Computed values

When C₁₀H₁₈CdN₄O₈ (C2/m) is calculated with r2SCAN+rVV10, the elastic modulus c11 is 57.5 GPa, the elastic modulus c12 is 6.5 GPa, the elastic modulus c13 is 23.4 GPa, the elastic modulus c22 is 24.7 GPa, the elastic modulus c23 is 17.0 GPa and the elastic modulus c33 is 85.9 GPa.
When filled skutterudite NdPt₄Ge₁₂ is calculated with r2SCAN meta-GGA, the elastic modulus c11 is 173 GPa, the elastic modulus c12 is 92.0 GPa and the elastic modulus c44 is 14.1 GPa.
When the Y-In compound YIn₄ (Imma) is calculated with r2SCAN meta-GGA, the elastic modulus c11 is 80.7 GPa, the elastic modulus c12 is 48.6 GPa, the elastic modulus c13 is 54.8 GPa, the elastic modulus c22 is 86.2 GPa, the elastic modulus c23 is 37.3 GPa and the elastic modulus c33 is 64.3 GPa.
When the Ba-Ag-Au compound Ba₃AgAu₂ (Cmmm) is calculated with r2SCAN meta-GGA, the elastic modulus c11 is 50.1 GPa, the elastic modulus c12 is 25.4 GPa, the elastic modulus c13 is 22.2 GPa, the elastic modulus c22 is 51.4 GPa, the elastic modulus c23 is 22.6 GPa and the elastic modulus c33 is 54.5 GPa.
When ordered Sc₃PSe₀.₅S₁.₅ (C2/m) is calculated with r2SCAN meta-GGA, the elastic modulus c11 is 212 GPa, the elastic modulus c12 is 40.5 GPa, the elastic modulus c13 is 40.6 GPa, the elastic modulus c22 is 179 GPa, the elastic modulus c23 is 77.5 GPa and the elastic modulus c33 is 174 GPa.
When Sr2ScInTe5 (Cmc21) is calculated with r2SCAN+rVV10, the elastic modulus c11 is 75.4 GPa, the elastic modulus c12 is 18.3 GPa, the elastic modulus c13 is 25.6 GPa, the elastic modulus c22 is 54.9 GPa, the elastic modulus c23 is 26.3 GPa and the elastic modulus c33 is 53.1 GPa.
We ran r2SCAN meta-GGA on Sc2ZnGa3 (Fmmm) and found that its elastic modulus c11 is 116 GPa, its elastic modulus c12 is 55.2 GPa, its elastic modulus c13 is 55.9 GPa, its elastic modulus c22 is 201 GPa, its elastic modulus c23 is 52.2 GPa and its elastic modulus c33 is 204 GPa.
When C₁₁H₁₂F₂O₄ (C2) is calculated with r2SCAN+rVV10, the elastic modulus c46 is 0.8 GPa.
When thorium cobalt phosphide (ThCo₂P₂) (P4/nmm) is calculated with r2SCAN meta-GGA, the elastic modulus c11 is 307 GPa, the elastic modulus c12 is 98.6 GPa, the elastic modulus c13 is 128 GPa, the elastic modulus c33 is 305 GPa, the elastic modulus c44 is 129 GPa and the elastic modulus c66 is 87.6 GPa.
We ran r2SCAN meta-GGA on hafnium aluminum silicide (Hf₄AlSi) (I422) and found that its elastic modulus c11 is 215 GPa, its elastic modulus c12 is 90.3 GPa, its elastic modulus c13 is 79.3 GPa, its elastic modulus c33 is 263 GPa, its elastic modulus c44 is 109 GPa and its elastic modulus c66 is 80.5 GPa.
We ran r2SCAN meta-GGA on iron aluminum silicide (Fe₂AlSi) (P4/mmm) and found that its elastic modulus c11 is 448 GPa, its elastic modulus c12 is 111 GPa, its elastic modulus c13 is 158 GPa, its elastic modulus c33 is 391 GPa, its elastic modulus c44 is 166 GPa and its elastic modulus c66 is 122 GPa.
When Tb2Mg3Ni2 (Cmmm) is calculated with r2SCAN meta-GGA, the elastic modulus c11 is 73.5 GPa, the elastic modulus c12 is 43.9 GPa, the elastic modulus c13 is 57.8 GPa, the elastic modulus c22 is 77.5 GPa, the elastic modulus c23 is 33.9 GPa and the elastic modulus c33 is 76.3 GPa.